Simulation summary

crystal & space group & system & functional & mean density of states in a window of roughly ±0.4 eV centred on EF [states/eV per atom] \\
\hline
PdTi2GeSi2 & No. 99 & at 4 GPa & r²SCAN & 0.691 \\